Simulation summary

Crystal & Space group & Case & Method & Remark & Total spin moment per cell [μB] & Highest spin moment of any atom [μB] \\
\hline
GaAl3As2Sb2 & P-4m2 & neutral Sb-on-Ga antisite, 32-atom cell & DFT-r2SCAN & - & 0.000 & 0.000 \\
rock-salt PbTe & Fm-3m & Ta substituting for Pb, 1 in 16 & DFT-r2SCAN & - & 2.969 & 1.686 \\
monoclinic barium tungsten oxide (BaWO4) & C2/c, no. 15 & iridium replacing tungsten, 1 out of 4 & DFT-r2SCAN & - & 1 & 0.384 \\
tetragonal Bi2MoO6 & P42/mnm, no. 136 & titanium replacing bismuth, 1 out of 8 & DFT-r2SCAN & doubtful: the moment doesn't fit the electron count, so bands are partly filled on this k-mesh & 0.833 & 0.223 \\